| formula | space group | system | observed | method | remark | electron affinity [eV] |
|---|---|---|---|---|---|---|
| PbFCl-type BaFCl | - | (100) slab, t_film = 11.1 Å | - | LDA | - | 1.4 |
| Cu2InAlO4 | P-3m1 | (10-10) surface, 10.6 Å film | - | r2SCAN | - | 4.2 |
| Ag2Se | Cmcm | (100) surface, 6.9 Å film | - | HSE06@PBE | - | 3.9 |
| 4H-ZnS | No. 186 | (11-20) slab, t_film = 7.7 Å | ZnS (zincblende, F-43m): electron affinity = 3.9 eV | HSE06@PBE | - | 3.3 |
| rhenium silver chloride (ReAg2Cl6) | No. 148 | freestanding sheet, number of layers: 1 | - | LDA | - | 5.9 |
| SiGe | Pmma | (100) surface, 3.9 Å film, hydrogen-capped | - | PBE | - | 2.8 |
| zirconium tin sulfide (ZrSn2S6) | - | freestanding sheet | - | PBEsol | - | 5.7 |
| InSbSTe2 | No. 160 | freestanding sheet, number of layers: 1 | - | HSEsol | doubtful | 5.2 |
| indium gallium antimonide (InGaSb2) | No. 156 | (11-20) slab, t_film = 8.9 Å | - | PBEsol | - | 3.9 |
| MoSSe | No. 156 | freestanding sheet, number of layers: 1 | - | PBE+D3(BJ) | doubtful | 3.6 |
| Si3C5 | Cm | sheet, 2 layers | - | LDA | doubtful | 4.5 |
| Bi2Sb2SeS3Te2 | - | sheet | - | HSE06@PBE | doubtful | 4.6 |
| copper tungsten sulfide (Cu2WS4) | No. 111 | freestanding sheet, number of layers: 1 | - | PBE+D3(BJ) | - | 4.0 |
| CuZnSTe | No. 160 | (11-20) slab, t_film = 7.6 Å | - | r2SCAN | - | 5.3 |
| barium copper sulfide (BaCu2S2) | No. 139 | (100) slab, t_film = 5.8 Å | - | PBE | - | 3.5 |
| Ga6PAs5 | Cm | (010) surface, 18.2 Å film | - | PBE | - | 4.1 |
| SnSSe | No. 11 | freestanding sheet, 2 layers thick | - | PBE+D3(BJ) | - | 5.3 |
| Ti-Co-Bi compound TiCoBi | No. 216 | (110) slab, t_film = 10.5 Å | - | LAK | - | 3.9 |
| Ga5PAs4 | No. 160 | (11-20) slab, t_film = 6.0 Å | - | PBEsol | - | 4.9 |
| CdZnSSe | P3m1 | (11-20) surface, 6.1 Å film | - | PBEsol | - | 3.9 |
| monoclinic GaAlO3 | C2/m | (110) surface, 8.7 Å film | - | PBE | - | 4.0 |
| Re3Se4Cl | No. 2 | freestanding sheet, 2 layers thick | - | HSE06@PBE | - | 4.9 |
| cerussite (PbCO3) | Pnma | (010) surface, 5.2 Å film | - | WC | - | 2.7 |
| YAlN2 | R3m | (11-20) surface, 6.8 Å film | - | r2SCAN | - | 1.9 |